Calculated properties

a-Si₃N₄ slab terminated by NH₂ (4.3 nm⁻²) and NH (4.3 nm⁻²), reaction [C6H3N3]H* + RuO4 → [C6H3N3]ORuO2(OH)* at a full inhibitor layer of benzotriazole (bound by benzotriazole + NH2* → C6H4N3* + NH3; 3.4 per nm²), less one molecule per cell,, 1.16 nm² surface unit cell, gas-phase pressure of 10 Pa by transition-state theory on r2SCAN+rVV10 (remark: not checked against measurements; its edge-sharing tetrahedra may be unusually reactive; one patch of a glass that a learned potential made; the slab has a lower form; with estimated vibrations) => Arrhenius activation energy of the reaction from the adsorbed state (250 °C) 1.01 eV, log10 of the prefactor of the reaction from the adsorbed state in s⁻¹ (250 °C) 11.9, log10 of the rate constant of the reaction from the adsorbed state in s⁻¹ (250 °C) 2.2, log10 of the reverse rate constant in s⁻¹ (250 °C) -5.5, log10 of the reaction probability per collision (250 °C) -7.6